Simulation summary

CoSi₂ (space group No. 225), fluorite structure, (111)[1̄1̄2] shear, other stress components relaxed / DFT-r2SCAN (remark: this method missed its lab check; in r2SCAN an instability sets in before the peak) / normalized ideal shear strength τ_max/G 0.353
Si₃N₄ (space group No. 176), β-Si₃N₄ prototype, sheared along [1̄21̄0] on (0001), all other stresses zero / DFT-r2SCAN (remark: this method missed its lab check) / normalized ideal shear strength τ_max/G 0.280